Task: estimate the PBEsol result for MnFe₃Pt₂Pd₂ (Pmmm) (+2.4% axial strain along [100] at fixed cross-section).
Answer: mean nearest-neighbour distance 2.643 Å, minimum first-shell coordination distance d_min of Mn 2.611 Å and longest Mn bond length in the first coordination shell 2.692 Å

Task: estimate the GFN1-xTB (tight binding) result for SiGe (P-6m2) (-1.5% biaxial strain in the (10-10) plane).
Answer: strain energy per atom 5.047 meV per atom and average in-plane stress (σxx + σyy)/2 (tensile > 0) -2.325 GPa

Task: estimate the r2SCAN result for a 2D slab of HfSiTe (hafnium silicon telluride) (biaxially strained in plane by +2%).
Answer: mean nearest-neighbour distance 2.793 Å, geometric thickness (center to center of the outermost atoms) 6.856 Å, minimum first-shell coordination distance d_min of Hf 2.788 Å and longest Hf bond length in the first coordination shell 2.958 Å

Task: estimate the PBE result for AuPSn₂O₆ (Pmm2).
Answer: volume 13.5 Å3/atom

Task: estimate the RPBE result for Ir (iridium).
Answer: mean density of states in a window of roughly ±0.2 eV centred on EF 0.981 states/eV per atom and mean magnitude of the group velocity on the Fermi surface 7.485 10⁵ m/s

Task: estimate the GW (G0W0@PBE) result for Ga₃AlAs₄ (P3m1) (+1.5% axial strain along [0001] at fixed cross-section).
Answer: calculated Eg 1.23 eV
Experimentally, Ga0.75Al0.25As (alloy, F-43m) has a band gap of 1.81 eV (film, 300 K, direct, reflectivity).

Task: estimate the r²SCAN+SOC result for a sheet of WMoS4.
Answer: ionization potential 5.92 eV

Q: What does r²SCAN+D3(BJ) give for TaSnPt₂Te₈ (P2/m) (biaxially strained by +1.5% in the (001) plane)?
A: The mean density of states in a window of roughly ±0.4 eV centred on EF is 0.494 states/eV per atom, the strain energy per atom is 2.324 meV per atom and the average in-plane stress (σxx + σyy)/2 (tensile > 0) is 0.948 GPa.